| formula | space group | theory | result |
|---|---|---|---|
| Na4Sn4(C2O4)3F6 | P-1 | DFT (r2SCAN) | mean Bader charge (Na) 0.91 e; mean Bader charge (Sn) 1.50 e; mean Bader charge (C) 1.75 e; mean Bader charge (O) -1.27 e; mean Bader charge (F) -0.81 e |
| Mg₃Sn(CO₃)₄ | R32 | DFT (r2SCAN) | mean Bader charge (Mg) 1.79 e; mean Bader charge (Sn) 1.58 e; mean Bader charge (C) 2.39 e; mean Bader charge (O) -1.38 e |
| Ba2SrCaAu | P4/mmm | DFT (r2SCAN) | mean Bader charge (Ba) 0.94 e; mean Bader charge (Sr) 1.02 e; mean Bader charge (Ca) -1.00 e; mean Bader charge (Au) -1.89 e |
| Sc₆Zn₂CO | Fm3̄m | DFT (r2SCAN) | mean Bader charge (Sc) 1.46 e; mean Bader charge (Zn) -2.39 e; mean Bader charge (C) -2.39 e; mean Bader charge (O) -1.57 e |